| formula | space group | theory | volume [Å³/atom] |
|---|---|---|---|
| Ni2ZrTiO6 | R3, No. 146 | r2SCAN | 10.6 |
| In2Al3As5 | I-4m2, No. 119 | LDA | 24.2 |